Fe5Ir7 (Cmmm); r2SCAN (remark: not the ground state); lattice constant a: 5.372 Å; lattice constant b: 16.02 Å; lattice constant c: 3.757 Å; density: 16.69 g/cm³; mean distance to the nearest neighbour: 2.634 Å; mean distance from Fe to its 12 nearest neighbours: 2.661 Å
4Hb-TaS2; rVV10+SOC; density of states within about 0.4 eV of the Fermi level: 0.535 states/eV per atom